formula; theory; remark; result
oxygen on Ag(111) at +5% strain; the mean of r²SCAN and BEEF-vdW; -; "O adsorption energy at 1/4 ML -0.64 eV; O adsorption energy from 1/4 to 1/2 ML 0.3 eV; O adsorption energy from 1/2 to 1 ML 1.41 eV; change in work function at 1/4 ML 1.07 eV; upright O vibration at 1/4 ML 299 cm⁻¹; energy of swapping the top two layers under oxygen 0.00 eV/atom"
chemisorbed oxygen on Re(0001) with +0.5% lattice strain; r²SCAN (VASP, free layers: 2, k points: 18, layers: 4); -; "O adsorption energy at 1/4 ML -3.75 eV; change in work function at 1/4 ML 0.05 eV"
O/Hf(1 ML)/Nb/Hf(0001) system; BEEF-vdW (VASP, free layers: 2, k points: 12, layers: 4); -; O adsorption energy at 1/4 ML -6.15 eV
oxygen on a monolayer of Co on Co on Ni(111) at -2% strain; RPA (GPAW, free layers: 2, layers: 4); -; "O adsorption energy at 1/4 ML -2.34 eV; O adsorption energy from 1/4 to 1/2 ML -1.23 eV"
O/Al/Mg/Al(111) at -3% strain; the mean of r²SCAN and BEEF-vdW; a layer is far from its own lattice; "O adsorption energy at 1/4 ML -4.23 eV; O adsorption energy from 1/4 to 1/2 ML -4.34 eV; energy of swapping the top two layers under oxygen -0.008 eV/atom"
O on Pd/Pd/Ru(0001) (ε = +1.2%); the mean of r²SCAN and BEEF-vdW; -; "O adsorption energy at 1/4 ML -0.97 eV; O adsorption energy from 1/4 to 1/2 ML -0.37 eV; O adsorption energy from 1/2 to 1 ML 0.9 eV; change in work function at 1/4 ML 0.59 eV; upright O vibration at 1/4 ML 445 cm⁻¹; energy of swapping the top two layers under oxygen 0.00 eV/atom"
chemisorbed oxygen on Mo(110) with +6% lattice strain; the mean of r²SCAN and BEEF-vdW; -; "O adsorption energy at 1/4 ML -4.29 eV; O adsorption energy from 1/4 to 1/2 ML -4.02 eV; O adsorption energy from 1/2 to 1 ML -3.58 eV; change in work function at 1/4 ML 0.02 eV; upright O vibration at 1/4 ML 414 cm⁻¹; energy of swapping the top two layers under oxygen 0.00 eV/atom"
O_ads on Os(0001) covered with one monolayer of Pt (strain = +4%); the mean of r²SCAN and BEEF-vdW; -; "O adsorption energy at 1/4 ML -0.80 eV; O adsorption energy from 1/4 to 1/2 ML -0.51 eV; O adsorption energy from 1/2 to 1 ML 0.54 eV; change in work function at 1/4 ML 0.52 eV; upright O vibration at 1/4 ML 414 cm⁻¹; energy of swapping the top two layers under oxygen 0.16 eV/atom"